Computed values

tetragonal In1 Mg2 Pt1 Sr1 [I4mm], mercury dopant on an indium site, site fraction 1/5 by PBEsol → ΔE_sub -0.33 eV
tetragonal Au3 Mg2 Ti1(110) [P4/mmm], t_film = 8.9 Å by HSE06 (remark: doubtful: it includes the strain energy of another functional's geometry) → specific surface energy 1.09 J/m^2
cubic magnesium peroxide [Pa3̄], ruthenium dopant on a magnesium site, site fraction 1/8 by PBEsol+SOC → net spin magnetisation per cell 1.982 μ_B, largest on-site spin moment 0.863 μ_B, largest single-atom μ_orb (magnitude) 0.032 μ_B
rhombohedral Fe1 La2 Li1 O6 [R3̄], tungsten dopant on an iron site, site fraction 1/4 by r²SCAN (remark: not the ground state) → cell length a 5.483 Å, c-axis length 13.24 Å, average of the 6 shortest interatomic distances from the doping site 1.910 Å, ΔV_atom/V_atom 2.497 %
MgTa3Fe8 [P3m1], neutral Ta vacancy (next to 12 Fe, 1 Mg and 3 Ta), 36-atom cell by PBEsol+DMFT → largest local d moment surviving at long times in the paramagnet 0.868 μ_B, largest unscreened (instantaneous) d-shell local moment 1.946 μ_B
tetragonal Co1 Ge2 Nb1(100) [P4/nmm], t_film = 12.9 Å by BEEF-vdW (remark: doubtful: it includes the strain energy of another functional's geometry) → specific surface energy 1.80 J/m^2
Al2Ge2O7 [C2/c] by HSE06 → calculated band-gap energy 5.61 eV
Hf2TiS2Se4 [C2/m], sheet, 2 layers by r²SCAN+D3(BJ) → conduction band minimum below the vacuum level 5.42 eV
orthorhombic Ge1 Ni1 Si1 Ti1(100) [Pmn2₁], t_film = 5.8 Å by PBEsol → workfunction 4.50 eV
tetragonal Ge4 Nb4 Ta1 Ti1 [P4/m] by PET-OMAD-S (machine-learned potential) → polycrystalline transverse sound velocity 3.125 km/s, Debye temperature from elastic wave velocities 409.4 K
monoclinic Bi1 O4 Te1 [Cc], neutral tellurium vacancy (3-fold site), periodic cell with 24 atoms by GW (G0W0@PBEsol) → calculated HOMO-LUMO gap 1.248 eV
cubic Ba2 O6 Sn1 Y1 [Fm3̄m] by r²SCAN → electronic DOS in a window of about ±0.4 eV centered on the Fermi energy 0.778 states/eV per atom, G_Hill 64.92 GPa, Hill Young's modulus E_H 166.9 GPa, single-crystal elastic constant C11 252.7 GPa, single-crystal elastic constant C12 68.32 GPa, single-crystal elastic constant C44 51.17 GPa